First-principles data

1. (001) surface of As-containing Si at +3% strain and a relative Sb chemical potential of −0.03 eV: r2SCAN meta-GGA surface energy (E$_{surf}$) 0.305 J m-2, chemical-potential margin to the nearest phase boundary 1.1 eV, E$_{seg}$ -0.470 eV